Q: What does r2SCAN meta-GGA give for Ta<sub>4</sub>SiC (#10)?
A: The density of states within about 0.4 eV of the Fermi energy is 0.383 states/eV per atom, the frequency of the highest optical mode at Γ in the computed cell is 609.1 cm⁻¹ and the formation energy referenced to the P-3m1 phases of Ta<sub>2</sub>C and Ta<sub>2</sub>Si is 182.0 meV atom⁻¹.

Q: What does HSE06 hybrid DFT give for Cu<sub>3</sub>IrRh<sub>2</sub> (#38)?
A: The density of states within about 0.4 eV of the Fermi energy is 0.631 states/eV per atom.

Task: estimate the DFT-LDA result for NbWS<sub>2</sub>TeSe (#6).
Answer: density of states within about 0.4 eV of the Fermi energy 0.410 states/eV per atom

Task: estimate the LDA (VWN) result for Ag<sub>2</sub>Pt<sub>3</sub>Pd<sub>3</sub> (#10).
Answer: density of states within about 0.4 eV of the Fermi energy 1.213 states/eV per atom

Task: estimate the optB86b-vdW result for Ni<sub>6</sub>VTiSc<sub>4</sub> (#12) (under 15 GPa pressure).
Answer: density of states within about 0.4 eV of the Fermi energy 0.857 states/eV per atom

Q: What does r2SCAN meta-GGA give for Ge13C (I-4m2) (+1% biaxial strain in the (001) plane)?
A: The density of states within about 0.4 eV of the Fermi energy is 0.079 states/eV per atom, the strain energy is 1.926 meV atom⁻¹ and the avg. in-plane stress (+ = tension) is 1.445 GPa.

Q: What does r2SCAN meta-GGA give for Al<sub>6</sub>GaSb<sub>3</sub>As<sub>4</sub> (#12)?
A: The density of states within about 0.4 eV of the Fermi energy is 0.329 states/eV per atom, the Hill-averaged shear modulus G<sub>H</sub> is 32.79 GPa, the isotropic Young's modulus in the Voigt–Reuss–Hill (VRH) scheme is 85.36 GPa, the Poisson's ratio ν<sub>H</sub> in the Hill approximation is 0.302, the polycrystalline longitudinal sound velocity is 4.730 km/s and the aggregate shear-wave velocity V<sub>S</sub> is 2.520 km/s.

Task: estimate the SCAN result for Ti2CoAl8 (P4/mmm).
Answer: density of states within about 0.4 eV of the Fermi energy 0.438 states/eV per atom